Calculated properties

| Crystal | System | Method | Remark | Result |
|---|---|---|---|---|
| N(CH3)2-covered Ni/Si-terminated NiSi(111) | supercell area of 1.16 nm² | RPBE//rev-vdW-DF2 | not checked against measurements; the surface itself rearranges; a forced packing, past saturation | ΔEf per adsorbate at θ = 6.0 nm⁻² (ref. CH4(g), NH3(g), H2(g)) 3.04 eV; ΔEf per adsorbate at θ = 6.9 nm⁻² (ref. CH4(g), NH3(g), H2(g)) 3.61 eV |
| adlayer of IrCp on Ir(111) | supercell area of 1.61 nm² | rev-vdW-DF2 | not checked against measurements; at best metastable in rev-vdW-DF2; a forced packing, past saturation; lies above a mixture of thinner and denser layers in rev-vdW-DF2 | integral formation energy per adsorbate at 5.0 nm⁻², Ir(s)/CH4(g)/H2(g) references 5.90 eV |
| SiH adsorbed on Rh(111) | supercell area of 1.01 nm² | RPBE//rev-vdW-DF2 | - | E_form per adsorbate (mean, 15.9 nm⁻², reference states SiH4(g), H2(g)) -0.46 eV |
| an adlayer of NH2 on Mo/N-terminated β-Mo2N(001) | 1.08 nm² cell | rev-vdW-DF2 | not checked against measurements | E_form per adsorbate (mean, 10.2 nm⁻², reference states NH3(g), H2(g)) -0.82 eV; E_form per adsorbate (mean, 11.1 nm⁻², reference states NH3(g), H2(g)) -0.74 eV; E_form per adsorbate (mean, 12.0 nm⁻², reference states NH3(g), H2(g)) -0.62 eV |
| atomic F adlayer on Si-terminated TiSi(210) (b < c < a) | supercell area of 0.97 nm² | RPBE//rev-vdW-DF2 | not checked against measurements; the surface itself rearranges; lies above a mixture of thinner and denser layers in rev-vdW-DF2 | average formation energy per adsorbed species at 14.4 per square nanometre, relative to F2 in the gas phase -3.34 eV |
| surface-bound CHC layer on (010)-oriented ScSi with scandium–silicon termination (unit cell with c < a < b) | supercell area of 1.16 nm² | optB88-vdW//rev-vdW-DF2 | not checked against measurements; the surface itself rearranges | E_form per adsorbate (mean, 7.7 nm⁻², reference states CH4(g), H2(g)) 3.31 eV |
| Ni-terminated (100) surface of δ-phase Ni2Si with adsorbed F atoms (lattice axes b < a < c) | supercell area of 1.05 nm² | r2SCAN+rVV10//rev-vdW-DF2 | not checked against measurements | average formation energy per adsorbed species at 1.0 per square nanometre, relative to F2 in the gas phase -3.72 eV; average formation energy per adsorbed species at 3.8 per square nanometre, relative to F2 in the gas phase -3.68 eV |
| layer of H adatoms on RuSi(110) (CsCl structure, mixed Ru+Si termination) | supercell area of 0.97 nm² | RPBE//rev-vdW-DF2 | not checked against measurements; the surface itself rearranges | average formation energy per adsorbed species at 20.6 per square nanometre, relative to H2 in the gas phase 0.08 eV; average formation energy per adsorbed species at 23.7 per square nanometre, relative to H2 in the gas phase 0.14 eV |